DFT results

Formula, Symmetry, System, Theory, Remark, PAW-sphere p spin population of the atom [electrons]
monoclinic HfO2, P21/c, "N on O's site next to S on O's site, charge 0, spin 1/2, on the O site with 4 Hf at a mean 2.20 Å and the O site with 3 Hf at a mean 2.08 Å, about C1 symmetry, nucleus: N with 4 Hf at 2.14 to 2.33 Å, part of the defect and with the most spin", HSE06, this charge is never the stable one, 0.306
alpha-Al2O3, R-3c, "Si substitutional on Al paired with a N substitutional on O, charge -1, spin 1/2, about C1 symmetry, nucleus: O with 3 Al at 1.78 to 1.90 Å, 2.36 Å from the atom with the most spin", HSE06, this charge is never the stable one, 0.042
β-Ga2O3, C2/m, "Fe on Ga's site next to Sn on Ga's site, charge +1, spin 5/2, on the Ga site with 6 O at a mean 2.00 Å and the Ga site with 6 O at a mean 2.00 Å, about C1 symmetry, nucleus: O with 2 Ga at 1.84 to 1.95 Å and 1 Fe at 1.93 Å, 1.93 Å from the atom with the most spin", HSE06, -, 0.122
hexagonal La2O3, P-3m1, "Ni substitutional on La, charge +1, spin 2, about Cs symmetry, nucleus: O with 1 Ni at 1.87 Å and 3 La at 2.52 to 2.62 Å, 1.87 Å from the atom with the most spin", HSE06, "a lower, rearranged state exists", 0.192
wurtzite GaN, P63mc, "Si substitutional on Ga paired with a Mn substitutional on Ga, charge 0, spin 5/2, about Cs symmetry, nucleus: N with 3 Ga at 1.90 to 1.91 Å and 1 Mn at 2.07 Å, 2.07 Å from the atom with the most spin, mean of 2 alike", HSE06, -, 0.019
monoclinic ZrO2, P21/c, "Si on Zr's site next to a vacancy of O, charge +1, spin 1/2, on the O site with 3 Zr at a mean 2.09 Å, about C1 symmetry, nucleus: O with 3 Zr at 2.05 to 2.13 Å, 3.49 Å from the atom with the most spin", HSE06, this charge is never the stable one, 0.013
rutile GeO2, P42/mnm, "H in an interstitial position paired with an As substitutional on Ge, charge +1, spin 1/2, about C1 symmetry, nucleus: O with 2 Ge at 1.86 to 1.93 Å and 1 As at 1.91 Å, 1.91 Å from the atom with the most spin", HSE06, this charge is never the stable one, 0.087
2H-AlN, -, "Zn substitutional on Al paired with a Be substitutional on Al, charge -1, spin 1/2, about Cs symmetry, nucleus: N with 1 Be at 1.84 Å and 3 Al at 1.87 Å, 2.78 Å from the atom with the most spin", HSE06, -, 0.063